an O vacancy holding one H in amorphous InGaZnO4, charge -1, with H bonded to Zn at 1.66 Å, Ga at 1.71 Å, and 2.44 Å from the nearest O by r2SCAN meta-GGA (remark: a learned potential made the glass; this method's wavenumbers just missed their lab check) -> highest harmonic wavenumber of H 1806 cm⁻¹, Bader atomic charge of H -0.48 e